* atomic H adsorbed on Co/Si-terminated CoSi(100) precovered with 1.9 (Cp) per nm², 1.56 nm² cell: rev-vdW-DF2 shortest H-Co distance (adsorbate H, surface Co) 1.51 Å